{"formula": "tetragonal gallium bismuthide", "sg": "P4/nmm", "xc": "revPBE", "computed band gap [eV]": 0.00}